Calculations on W on Si's site at the 90° Shockley partial in Si (Fd-3m) (Burgers vector 1/6⟨112⟩, line along ⟨110⟩, glide plane (111), core structure: glide set, with the single-period reconstruction, one defect per 15.4 Å of line) with r2SCAN meta-GGA (remark: this method missed its lab check; the clean core has a lower form, which was corrected for) yield a defect–dislocation interaction energy at defect charge q = 0, with attraction counted as positive of 1.22 eV and a defect–dislocation interaction energy at defect charge q = -1, with attraction counted as positive of 1.57 eV.
Calculations on N_C at the Si-core 90° Shockley partial in the basal plane of hexagonal SiC (P6_3mc, #186) (4H polytype, Burgers vector 1/3⟨1-100⟩, line along ⟨11-20⟩, glide plane (0001), core structure: glide set, with the single-period reconstruction, one defect per 12.3 Å of line) with r2SCAN meta-GGA (remark: this method missed its lab check in Si; the clean core has a lower form, which was corrected for) yield a defect–dislocation interaction energy at defect charge q = +1, with attraction counted as positive of 0.26 eV.